Calculated properties

compound	symmetry	functional	computed band gap [eV]
SrCeN2	P4/nmm, no. 129	r²SCAN	0.33